DFT results

- amorphous InGaZnO4, Zn atom (bonded to 4 O; 3.38 Å from the defect) at interstitial H (charge -1; as H on metal; nearest metals In at 1.9 Å, Zn at 2.1 Å, Ga at 2.1 Å, Zn at 2.3 Å and In at 3.1 Å): r2SCAN meta-GGA (remark: not checked against measurements; a learned potential made the glass; usually not the lowest form at this charge; without the cell's charged background, about 0.2 eV higher per unit of positive charge; with the core hole its sign may differ) initial-state Zn 1s binding energy relative to the average for zinc in the defect-free film -0.13 eV, initial-state contribution to the Zn 1s binding energy shift, referenced to the same atom with no defect present -0.14 eV